When thallium niobate [R$\bar{3}$] is calculated with r²SCAN+rVV10, the Tl 6s PDOS per atom integrated over occupied states is 1.7, the Tl 6s-band center vs. VBM (occupied states) is -3.49 eV, the Tl 6p PDOS per atom integrated over occupied states is 0.6, the Tl 6p-band center vs. VBM (occupied states) is -3.68 eV, the Nb 4d PDOS per atom integrated over occupied states is 2.5 and the Nb 4d-band center vs. VBM (occupied states) is -4.63 eV.
When La2Au4InGe3 [P-4m2] is calculated with DFT-r2SCAN, the In 5s PDOS per atom integrated over occupied states is 1.2, the occupied In 5s band centre relative to E$_F$ is -5.85 eV, the In 5p PDOS per atom integrated over occupied states is 2.2, the occupied In 5p band centre relative to E$_F$ is -3.56 eV, the Ge 4s PDOS per atom integrated over occupied states is 1.5 and the occupied Ge 4s band centre relative to E$_F$ is -8.82 eV.